DFT results

At the DFT (r2SCAN) level, the (110) facet of L12 Cu3Au (space group Pm-3m) shows a work function of 4.60 eV. According to DFT (r2SCAN), the (201) facet of YRhGa (space group Pnma) has a work function of 3.57 eV. At the DFT (r2SCAN) level, the (110) facet of Pt4Au5 (space group I4/mmm) shows a work function of 5.46 eV. According to DFT (r2SCAN), the (210) facet of ErNiSn (space group Pnma) (no spin) has a work function of 3.73 eV. At the DFT (r2SCAN) level, the (0001) facet of SmNbB4 (space group P6/mmm) shows a work function of 3.17 eV. At the DFT (r2SCAN) level, the (310) surface of CaCr4C4 (space group I4/m) shows a work function of 4.04 eV. At the DFT (r2SCAN) level, the (31-1) facet of Y2Tc2C3 (space group C2/m) shows a work function of 3.47 eV. At the DFT (r2SCAN) level, the (10-10) facet of Nb2Fe3Al (space group P63/mmc) shows a work function of 4.27 eV. According to DFT (r2SCAN), the (110) facet of CaNi5Si2 (space group Immm) (no spin) has a work function of 3.70 eV. At the DFT (r2SCAN) level, the (001) facet of Zr2Pd3Cd (space group P4/mmm) shows a work function of 3.67 eV. At the DFT (r2SCAN) level, the (111) facet of YTaN2 (space group Pnma) shows a work function of 3.16 eV. At the r2SCAN+rVV10 level, the (103) facet of YWN2 (space group Pnma) shows a work function of 3.85 eV. According to DFT (r2SCAN), the (20-21) surface of D019 MoRh3 (space group P63/mmc) has a work function of 4.89 eV. At the DFT (r2SCAN) level, the (01-18) surface of HfTi2N2 (space group R-3m) shows a work function of 2.88 eV. At the DFT (r2SCAN) level, the (11-20) surface of BaTaS3 (space group P63/mmc) shows a work function of 3.84 eV. At the DFT (r2SCAN) level, the (001) facet of BaIr2In5 (space group Immm) shows a work function of 3.29 eV. According to DFT (r2SCAN), the (11-28) facet of Y2NiP2 (space group P63/mmc) (no spin) has a work function of 3.51 eV. At the DFT (r2SCAN) level, the (210) facet of CuS2 (space group Pa-3) shows a work function of 5.40 eV. At the DFT (r2SCAN) level, the (100) surface of Co2P (space group Pnma) shows a work function of 4.17 eV. At the DFT (r2SCAN) level, the (100) facet of Sc3AuO (space group I4/mcm) shows a work function of 2.65 eV. At the DFT-PBEsol level, the (201) facet of HfTa3C4 (space group Cmmm) shows a work function of 3.53 eV. According to DFT (r2SCAN), the (112) facet of Sc6MgIr5 (space group Immm) has a work function of 3.31 eV. According to DFT (r2SCAN), the (101) facet of Ca2Pd2Cd (space group C2/c) has a work function of 3.30 eV. According to DFT (r2SCAN), the (130) surface of LiMg2Ag2 (space group Cmcm) has a work function of 3.28 eV. According to DFT (r2SCAN), the (211) facet of DyGa3 (space group Pm-3m) has a work function of 3.84 eV. At the DFT (r2SCAN) level, the (110) surface of MgZnGa2 (space group P4/mmm) shows a work function of 4.08 eV. At the DFT (r2SCAN) level, the (112) facet of Zr3Ag4 (space group I4/mmm) shows a work function of 3.82 eV. At the r2SCAN+rVV10 level, the (10-1) facet of Sr2Y3Te6 (space group C2/m) shows a work function of 3.23 eV. At the DFT (r2SCAN) level, the (131) facet of BaPdGe2 (space group Cmcm) shows a work function of 3.20 eV. According to DFT (r2SCAN), the (131) facet of Sc5MoN6 (space group C2/m) has a work function of 2.71 eV. At the DFT (r2SCAN) level, the (10-11) facet of α-MnAs (space group P63/mmc) shows a work function of 4.11 eV. At the DFT (r2SCAN) level, the (100) facet of V3BO6 (space group Pnma) shows a work function of 4.36 eV.